First-principles data

BaPdO3 (P63cm)
functional: r2SCAN
me* in the ab plane: 4.4 m_0
electron effective mass me* along the c direction: 1.1 m_0

triclinic C₆H₁₀O₃ (#2)
functional: r2SCAN+rVV10
density of states effective mass for electrons: 7.2 m_0
effective density of states for electrons at T = 300 K: 4.8e+20 cm⁻³
energy separation between the two lowest conduction bands: 0.07 eV
mh*: 3.1 m_0
m*_DOS,h: 3.6 m_0
hole effective density of states (Nv) at 300 K: 1.7e+20 cm⁻³

monoclinic Sc₄SiTeSe₂ (#10)
functional: r2SCAN
mean imaginary part of the interband dielectric function from 800 to 2500 nm: 8.2

tetragonal CaCu₄Si₃ (calcium copper silicide) (#123)
functional: r2SCAN
ωp: 6.06 eV
root-mean-square Fermi velocity: 7.91 ×10⁵ m/s
ρλ: 10.9 ×10⁻¹⁶ Ω m²
ħω_p,min: 5.48 eV
max. plasma freq.: 6.34 eV
ρλ along the most favorable axis: 10.3 ×10⁻¹⁶ Ω m²

monoclinic AgMg(SO₄)₂ (#14)
functional: r2SCAN
largest spin magnetic moment in an atom-centered sphere: 0.47 μ_B
avg. spin splitting (VBM − 1 eV to VBM): 0.015 eV
splitting between spin-up and spin-down bands averaged over the bottom 1 eV of empty states: 0.007 eV
relative energy of the lowest-lying non-altermagnetic spin structure (lowest altermagnet taken as zero): 0.0 meV per magnetic atom

rhombohedral K₃U₃VSe₈ (potassium uranium vanadium selenide) (#166)
functional: r2SCAN+rVV10
principal component of the electric field gradient at the potassium site: -1.68 ×10²¹ V/m²
quadrupole asymmetry parameter for potassium: 0.34
unsigned quadrupole coupling constant (QCC) of K: 2.45 MHz
highest-frequency K NQR line: 1.25 MHz
principal component of the electric field gradient at the vanadium site: -1.88 ×10²¹ V/m²
quadrupole asymmetry parameter for vanadium: 0.00

Na6ZnO4 (P63mc)
functional: r2SCAN
ab-plane hole mass: 11 m_0
c-axis hole mass mh,c: 2.3 m_0

cubic Ba₄MnTa₃O₁₂ (barium manganese tantalum oxide) (#229)
functional: r2SCAN+U
unscreened Drude plasma energy: 1.96 eV
lowest volume plasmon energy Ep: 0.93 eV
photon-energy span of the clear window above the plasmon: 2.96 eV
solar absorptance at zero transmittance: 83 %
light transmittance τv of a 10 nm layer: 93 %
mean imaginary part of the interband dielectric function from 800 to 2500 nm: 0.28

tetragonal LaCdSnH (lanthanum cadmium tin hydride) (#129)
functional: r2SCAN
reflectivity for light of wavelength 450 nm: 55 %
reflectivity for light of wavelength 550 nm: 56 %
reflectivity for light of wavelength 633 nm: 53 %
reflectivity for light of wavelength 650 nm: 52 %

orthorhombic CsLiNpS₃ (cesium lithium neptunium sulfide) (#63)
functional: r2SCAN+rVV10
Np spin moment magnitude (with SOC): 2.77 μ_B

monoclinic Mn₂TiS₄ (manganese titanium sulfide) (#8)
functional: r2SCAN
normalized volume derivative of the magnetic moment, (V/M)(dM/dV): 0.35
bulk modulus: 59.3 GPa

Sr3ZnAl4 (Pmmn)
functional: r2SCAN
mean atoms-in-molecules (AIM) charge on Sr: 1.30 e
mean atoms-in-molecules (AIM) charge on Zn: -1.39 e
mean atoms-in-molecules (AIM) charge on Al: -0.63 e